Computed values

Task: estimate the HSEsol result for tetragonal Be2PdS3 (space group P-4m2).
Answer: formation energy -1.00 eV/atom

Q: What does hybrid DFT (HSE06) give for monoclinic Ag2HgO2 (space group C2/c)?
A: The formation energy is -0.13 eV/atom.

Q: What does r²SCAN+rVV10 give for tetragonal Zr2FeNiSb2 (space group I-42d)?
A: The formation energy is -0.69 eV/atom.

Q: What does r²SCAN+rVV10 give for tetragonal Tl2PtSnSe4 (space group I4/mcm)?
A: The formation energy is -0.44 eV/atom.

Task: estimate the r²SCAN+rVV10 result for monoclinic Lu2Mn2Se5 (space group C2/m).
Answer: formation energy -1.54 eV/atom

Q: What does r²SCAN+D4 give for triclinic C8N4S8 (space group P-1)?
A: The formation energy is 0.44 eV/atom.

Task: estimate the DFT (r2SCAN) result for cubic ScMnBe4 (space group F-43m).
Answer: formation energy -0.17 eV/atom

Q: What does DFT (r2SCAN) give for tetragonal KNa2PO4 (space group I-42m)?
A: The formation energy is -2.38 eV/atom.

Q: What does r²SCAN+rVV10 give for orthorhombic La3O4Br (space group Cmcm)?
A: The formation energy is -3.58 eV/atom.

Q: What does DFT (r2SCAN) give for tetragonal RhSn4 (space group P4/mmm)?
A: The formation energy is -0.16 eV/atom.

Q: What does DFT (PBE) give for Zr3Co5Al3 (space group P3m1)?
A: The formation energy is -0.52 eV/atom.

Task: estimate the r²SCAN+rVV10 result for cubic Cs2AgCuF6 (space group Fm-3m).
Answer: formation energy -2.29 eV/atom

Task: estimate the r²SCAN+U result for Fe2Mo2O5F3 (space group Amm2).
Answer: formation energy -2.13 eV/atom

Task: estimate the r²SCAN+rVV10 result for 3R-Lu2CCl2.
Answer: formation energy -1.88 eV/atom

Task: estimate the DFT (r2SCAN) result for tetragonal ZrTiPb (space group I4/mmm).
Answer: formation energy -0.29 eV/atom

Task: estimate the DFT (PBE) result for hexagonal rubidium selenide (space group P63mc).
Answer: formation energy -1.03 eV/atom